Calculated properties

[r2SCAN on r2SCAN+rVV10 geometries] amorphous InGaZnO4 surface with OH at an areal density of 6.9 nm⁻², surface In atom (bonded to 5 O; 3.8 Å below the adsorbate-free surface's top heavy atom) beside the adsorbed product of the step O-H* + O-AlMeCl* → (O)2AlCl* + CH4 (earlier: AlMe2Cl monomer binds at O-H and loses Me as CH4), coverage 0.86 per nm² (remark: one small patch, and a learned potential made the glass; the surface is metastable, as it has a lower form; the product may have lower forms): ground-state QTAIM charge of In = 1.90 e, q_Bader(In) with the core hole (hole charge included) = 2.30 e
[DFT (r2SCAN)] baddeleyite-type HfO2, pair made of a carbon-on-oxygen substitution and an indium-on-hafnium substitution, charge +3, on the O site with 3 Hf at 2.04 to 2.14 Å, atom: In with 4 O at 2.03 to 2.36 Å and 1 C at 2.15 Å, part of the defect: In Bader charge q (ground state) = 1.66 e
[DFT (r2SCAN)] ZrN in Fm-3m, #225, migration of the indium interstitial: Bader charge on In at the saddle point = 0.39 e, In magnetic moment at the saddle point = 0 Bohr magnetons, saddle-point relaxation volume = 32.5 Å3, minimum In-N distance at the transition state = 2.09 Å, minimum In-Zr distance at the transition state = 2.40 Å